Calculated properties

PBEsol on HSE06 geometries run on wurtzite GaN, nearest-neighbor Sn(Ga)–Ca(Ga) pair, charge +1, spin 1/2, about C1 symmetry, nucleus: Ga with 4 N at 1.92 to 1.95 Å, 1.95 Å from the atom with the most spin finished: ⁶⁹Ga quadrupole coupling constant = 12.9 MHz, Voronoi spin population of the atom = -0.002 electrons
LAK on r²SCAN geometries run on MgZnO2 (Pmc21) with In on 3.12% of the Zn sites (6.6×10²⁰ cm⁻³), ordered alloy, periodic array of neutral dopants, at the undoped r2SCAN lattice, no spin-orbit coupling (remark: not checked against measurements) finished: VBM shift upon doping, with host-core alignment = -0.017 eV, spectral weight P_Km(k) of the valence band edge state = 96 %, projection of the VBM state onto In = 0.0 %, doping-induced conduction band edge shift (aligned at the host cores) = -0.136 eV, conduction-band-edge spectral weight after doping = 96 %, proportion of the CBM wavefunction residing on In = 8.3 %
r²SCAN+rVV10 run on polar orthorhombic (Pca21) HfO2 with Sr on 3.12% of the cation sites and compensating vacancies on 1.56% of the O sites, (001) film at +2% biaxial strain, one quasi-random Hf31SrO63 cell, uniform polarization reversal with oxygen crossing the cation planes, through Pbcm (remark: this method missed its lab check; real films switch at far lower fields) finished: E_c (intrinsic, max. path slope, forward) = 17.2 MV/cm, ideal coercive field from the steepest point of the switching energy profile, backward = 17.2 MV/cm
harmonic transition-state theory on RPBE//rev-vdW-DF2 run on dissociation of adsorbed CF4 into adsorbed CF3 and F on Pt(111) (remark: the program warned about an electronic state) finished: base-10 logarithm of the forward reaction rate constant in s⁻¹ at 200 °C = -17.5, base-10 logarithm of the forward reaction rate constant in s⁻¹ at 300 °C = -12.3, base-10 logarithm of the forward reaction rate constant in s⁻¹ at 400 °C = -8.6, log₁₀(k_−1/s⁻¹), reverse step, per site with θ = 1 for each reacting adsorbate, T = 300 °C = -4.6, log10 of the reactive uptake coefficient per gas-surface collision at T = 300 °C = -27.9
r²SCAN+rVV10 run on trisilylamine adsorbed on a free monolayer of WS2, intact molecule, surface coverage 0.72 nm^-2 finished: shortest non-bonded adsorbate Si to surface S distance = 3.92 Å
LAK on r²SCAN geometries run on amorphous mixed oxide of indium, gallium and zinc in the atomic proportions 5:1:6, O atom (bonded to 1 In, 1 Ga and 2 Zn; 2.89 Å from the defect) at an O vacancy holding one H (charge -1; as H on metal; the missing O was bonded to 1 In, 1 Ga and 2 Zn; nearest metals Ga at 1.5 Å, Zn at 1.9 Å, In at 2.0 Å, Zn at 2.7 Å and Zn at 2.8 Å) (remark: such values missed their lab check; a learned potential made the glass; it may ionize in a larger cell; metals trap two of the electrons, and in HSE06 such forms are almost never as stable as charge +1) finished: ¹⁷O quadrupolar coupling constant C_Q = 4.04 MHz
rev-vdW-DF2 run on uncoated MgO(100) substrate, ordered monolayer of the alcohol C10H5F17O (R-OH → RO* + H*, R = 1H,1H,2H,2H-perfluorodecyl, H* on a surface anion) (remark: not checked against measurements; a small difference, which magnifies errors; at one density or more, protons moved, so the layer isn't quite the equation's product) finished: reaction energy ΔE_r per molecule inserted into the monolayer (from 2.84 to 3.25 molecules/nm², negative if downhill) = -2.6 eV, reaction energy ΔE_r per molecule inserted into the monolayer (from 3.25 to 3.79 molecules/nm², negative if downhill) = -0.8 eV
optB86b-vdW on r²SCAN geometries run on hexagonal TaSi2 in P6_222, Bi(Si) center (remark: not checked against measurements) finished: heat of solution of bismuth (references: bulk Bi and bulk Si) = 3.28 eV
HSE06 on r²SCAN geometries run on F-43m ZnTe with [Li_Zn] = 1.1×10²¹ cm⁻³ (6.25% of Zn sites), without spin-orbit coupling, r2SCAN+rVV10 cell size and shape kept as before doping, periodically spaced neutral dopants (remark: this method missed its lab check) finished: theoretical ΔE_g on doping (host-like band edges) = 0.065 eV
LC-ωPBE-D3(BJ)/SMD//B3LYP-D4 run on hydrolysis of the Si–H bond of the silicon cluster model SiH(SiH3)2-H in water, extra explicit H2O: 6, medium: pure water, mechanism: associative (remark: this method missed its lab check) finished: ΔG_RC relative to isolated reactants (T = 25 °C) = 21.8 kJ mol⁻¹, Gibbs free energy of the intermediate (adduct) relative to the separated reactants at 25 °C = 103.3 kJ mol⁻¹, Gibbs free energy of TS2 (Si–H cleavage and 2 H transfers) relative to the separated reactants at 25 °C = 109.6 kJ mol⁻¹, ΔG of the product complex vs. separated reactants (25 °C) = -22.1 kJ mol⁻¹
r2SCAN run on hexagonal Ta2AlC in P6_3/mmc, vacancy-assisted Ti migration, starting from an Ti_Al–V_Al pair, whose minimum-energy arrangement puts Ti on the Ta sublattice (remark: this method missed its lab check; diffusion in real samples may be far faster) finished: diffusion activation energy at the equilibrium vacancy concentration, bulk Al reference = 4.16 eV
r²SCAN+rVV10 run on ZnF2(110) with an extra ZnF2 formula unit, ligand transfer F* + BCl3 → Cl* + BFCl2, which hands Cl to the added Zn atom (originally bonded to 5 F), in-plane supercell area: 1.65 nm2 finished: QTAIM charge of the reacting F atom in the transition state = -0.86 e, QTAIM charge of the reacting B atom in the transition state = 2.23 e, QTAIM charge of the reacting Cl atom in the transition state = -0.57 e
r²SCAN with HSE06 band edges run on hafnon (HfSiO4), Ta(Si) center (remark: this method missed its lab check on levels) finished: zero-phonon transition energy for hole capture by the q = 0 defect = 5.20 eV, Franck-Condon shift d_FC for capture of a hole by a center of charge 0 = 1.30 eV, mean phonon energy ħω for hole capture at q = 0 = 70 meV, lower bound on the electron–phonon coupling strength (Huang–Rhys S) for hole capture at defect charge 0 = 18.5, classical barrier for nonradiative hole capture in charge state 0 = 2.93 eV, emission FWHM at 300 K for hole capture in charge state 0 = 0.76 eV
harmonic transition-state theory on rev-vdW-DF2 run on the reaction Al(N(CH3)2)2(Cp)* → Al(N(CH3)2)2* + (Cp)* on Al/Ru-terminated RuAl(110) (remark: this method missed its lab check on barriers; an adsorbate's ring lies on the surface, and has nearly left its metal) finished: base-10 logarithm of the forward reaction rate constant in s⁻¹ at 200 °C = 6.3, base-10 logarithm of the forward reaction rate constant in s⁻¹ at 300 °C = 7.7, base-10 logarithm of the forward reaction rate constant in s⁻¹ at 400 °C = 8.7
r²SCAN+rVV10//rev-vdW-DF2 run on the reaction Ir(CH2CHCH)(CO)3* → Ir(CO)3* + CH2CHCH* on Ir(211) (remark: the same calculation in rev-vdW-DF2 missed its lab check) finished: activation energy from the adsorbed reactant = 0.26 eV
r²SCAN+rVV10 run on H-covered GaAs(110) at a coverage of 11.8 H atoms/nm², starting from the clean surface, in-plane supercell area: 1.35 nm2 (remark: a rebuilt layer, which a real surface needn't reach; this method missed its lab check on level shifts) finished: vacuum level shift relative to the unmodified surface, referenced to the electrostatic potential deep in the slab = 0.18 eV
PBEsol run on α-cristobalite SiO2(101) with 4.9 single silanols per nm², band of the Si-O stretch of OH bonded to Hf and Si (one mode per cell) at the reacting site before the step O-HfCl3* + tBuOH → O-HfCl2(OtBu)* + HCl (earlier: HfCl4 binds at O-H and loses Cl as HCl), 1.6 nm² cell (remark: such values missed their lab check in r2SCAN+rVV10; less sure, as it couples to atoms that were held) finished: wave number (harmonic) = 809 cm-1
HSE06 on r²SCAN geometries run on amorphous mixed oxide of indium, gallium and zinc in the atomic proportions 1:3:2, Zn atom (bonded to 5 O; 3.90 Å from the defect) at an O vacancy (charge 0; the missing O was bonded to 1 In and 2 Ga; nearest metals Ga at 1.8 Å, In at 1.8 Å, Ga at 2.8 Å, Ga at 3.3 Å and Zn at 3.3 Å) (remark: such values missed their lab check; a learned potential made the glass) finished: C_Q(⁶⁷Zn) = 8.1 MHz
r2SCAN run on amorphous In-Ga-Zn oxide (In:Ga:Zn = 3:1:1), O atom (bonded to 3 In and 1 Zn; 2.91 Å from the defect) at interstitial H (charge +1; as a hydroxyl; nearest metals Zn at 2.4 Å, Zn at 2.4 Å, In at 2.7 Å, In at 2.9 Å and Ga at 3.0 Å) (remark: not checked against measurements; a learned potential made the glass; without the cell's charged background, about 0.2 eV higher per unit of positive charge; with the core hole its sign may differ) finished: initial-state O 1s core-level binding energy shift relative to the O average in the defect-free film = -0.02 eV, defect-induced initial-state shift in the O 1s binding energy of the same atom = -0.06 eV
r²SCAN on HSE06 geometries run on theta-Al2O3, nearest-neighbor Ga(Al)–F(O) pair, charge 0, spin 1/2, on the Al site with 4 O at a mean 1.77 Å and the O site with 3 Al at a mean 1.83 Å, about Cs symmetry, nucleus: Al with 6 O at 1.82 to 2.02 Å, 3.25 Å from the atom with the most spin, mean of 2 alike (remark: this charge is never the stable one) finished: aluminum-27 nuclear quadrupole coupling eQV_zz/h = -4.79 MHz, Voronoi spin population of the atom = 0.005 electrons
PBEsol (partly with r²SCAN force constants) + T-matrix and Boltzmann transport run on wurtzite ZnO, Fe(i) center, defect charge +3, spin moment 5 μ_B, concentration 1·10²⁰ cm⁻³, RTA solution at T = 300 K, neglecting scattering by free electrons and holes (remark: the same calculation in r2SCAN missed its lab check on dopants that give free carriers; the defect's scattering is probably a little low; leaves out scattering by the defect's spin or reorientation) finished: frequency at which the cumulative κ_L reaches 50% of its total = 1.5 THz, phonon MFP Λ at κ_cum/κ_L = 50% = 110 nm
HSE06 run on Ge DB backed by three Ge atoms near the Ge(001)/GeO2 interface, 1.5 Å into the Ge from interface 2, total charge 0, reaction: Ge-H + H2O → Ge-OH + H2 (remark: one path at one site in one model; the products have a lower arrangement; not checked against measurements) finished: final-state energy relative to the isolated neutral passivated site and gas-phase H2O = 0.47 eV
r2SCAN run on non-crystalline Ga-Zn oxide of metal composition Ga:Zn = 5:1, Ga atom (bonded to 4 O; 3.92 Å from the defect) at an O vacancy (charge +2; the missing O was bonded to 3 Ga; nearest metals Ga at 2.2 Å, Ga at 2.3 Å, Ga at 2.4 Å, Ga at 2.9 Å and Ga at 3.3 Å) (remark: not checked against measurements; a learned potential made the glass; without the cell's charged background, about 0.2 eV higher per unit of positive charge; with the core hole its sign may differ) finished: initial-state Ga 1s core-level binding energy shift relative to the Ga average in the defect-free film = 0.85 eV, defect-induced initial-state shift in the Ga 1s binding energy of the same atom = 0.37 eV
r²SCAN with semicore states run on amorphous mixed oxide of indium, gallium and zinc in the atomic proportions 2:1:2, defect-free (remark: such values missed their lab check; a learned potential made the glass) finished: site-averaged absolute NQCC (C_Q) of O-17, mean across 7 quenched structures = 3.24 MHz, ¹⁷O NMR quadrupolar coupling C_Q (mean absolute value, minimum over 7 melt-quench models) = 3.04 MHz, mean absolute C_Q(¹⁷O), max. of 7 quenched samples = 3.42 MHz, 1σ configurational spread of the mean ¹⁷O quadrupole coupling magnitude C_Q among 7 quenched configurations = 0.15 MHz, average absolute ⁶⁷Zn quadrupole coupling constant C_Q over 7 quenched models = 21.4 MHz, mean size of the quadrupole coupling C_Q of ⁶⁷Zn, lowest of 7 quenched samples = 19.2 MHz